Computed values

According to PBEsol, the Cd$_\text{In}$ defect in In$_2$Hg [I4/mmm] (25% Cd doping) has an avg. dopant–NN distance (12 neighbors) of 3.235 Å and a relative variation of the volume per atom of -3.208 %.
At the r2SCAN level, Ag substituting for Li (site 1 of 2) in Li6CuAl [P-6m2] (5.56% Ag) shows an avg. dopant–NN distance (12 neighbors) of 2.787 Å and a relative variation of the volume per atom of -1.542 %.
According to PBE, Cd substituting for Cu in L12 AlCu3 [Pm-3m] (1 in 24) has an avg. dopant–NN distance (12 neighbors) of 2.713 Å and a relative variation of the volume per atom of 2.263 %.
According to r2SCAN, Tl substituting for Pb in SrPbNb2O6 [Fm-3m] (1 in 4) (remark: doubtful: a reported test of magnetic order or of stability may not show what is said of it) has an avg. dopant–NN distance (12 neighbors) of 2.921 Å.
According to PBE, the Sb$_\text{In}$ defect in In$_3$La [Pm$\bar{3}$m] (16.7% Sb doping) has an avg. dopant–NN distance (12 neighbors) of 3.399 Å and a relative variation of the volume per atom of 0.609 %.
According to PBE, the In$_\text{Mg}$ defect (site 1 of 4) in SnCuMg$_6$ [Amm2] (8.33% In doping) has an avg. dopant–NN distance (12 neighbors) of 3.235 Å and a relative variation of the volume per atom of 1.761 %.